Calculated properties

## Ca3Si5 in P-62m
DFT (r2SCAN) results
V/N: 22.3 Å³ per atom

## ordered Cs₀.₅Rb₀.₅CdP in P4mm, +1.6% (001) biaxial strain
hybrid DFT (HSE06) results
calculated Eg^dir: 1.167 eV
elastic strain energy: 2.776 meV/atom
mean in-plane stress σ∥ (positive = tensile): 0.931 GPa

## MgZn5S3Se3 in P3m1
DFT (LDA) results
formation enthalpy: -0.88 eV atom⁻¹

## Mg₃Sc₄Ru in P4/mmm
optB88-vdW results
remark: doubtful: it includes the strain energy of another functional's geometry
formation enthalpy: -0.22 eV atom⁻¹

## EuAgSF in P4/nmm
LDA (VWN) results
total magnetic moment per atom: 1.73 μ_B/atom

## Si₃C in R3m, external pressure of 2.5 GPa
DFT (r2SCAN) results
remark: doubtful: the k-mesh, or the interpolation on it, may be too coarse
in-plane ρ0 × λ (⊥ c): 21.12 10⁻¹⁶ Ω m²
ρ × λ parallel to the c axis: 33.18 10⁻¹⁶ Ω m²

## TaMo4 in I4/m
DFT (r2SCAN) results
V/N: 16.0 Å³ per atom

## Al₅P₃BiSb in R3m, strained +3.6% in shear between [11̄00] and [0001]
DFT-PBEsol results
electronic density of states near the Fermi level (within about 0.2 eV): 0.094 states/eV per atom
elastic strain energy: 2.575 meV/atom
shear stress: 0.930 GPa